First-principles data

- Mn2CsP2 (I4/mmm), As substituting for P, 1 in 10: DFT (PBE) substitution energy 0.48 eV
- Y2HfSiO7 (Cm), (010) surface, 13.8 Å film: DFT (PBEsol) surface energy 1.18 J/m²
- ordered Cd0.5Hg0.5Te, thin (11-20)-oriented layer, about 9 Å thick ({110} on the underlying cubic axes), with S for the outermost Te: HSE06 hybrid DFT electron affinity 4.59 eV
- Sc3PbC (P4/mmm), N substituting for C, under -1.5% of biaxial strain in the (001) plane (on the ordered crystal's own axes), 25% N: DFT (PBE) lattice constant a 4.492 Å, lattice constant c 4.560 Å, mean distance from the doped site to its 6 nearest neighbours 2.249 Å, change in volume per atom -0.509 %